DFT results

Q: What does r2SCAN ΔSCF on HSE06 geometries give for an N atom (bonded to 3 Si at 1.77 to 1.83 Å; 0.1 Å into the Si from the interface) in a stack of Si2N2O-covered Si(001) (remark: atoms' shifts narrowly missed their lab check; one small model of the interface; includes this model's interface dipole)?
A: The N 1s BE shift (reference: mean peak position inside the amorphous Si2N2O film) is -0.08 eV.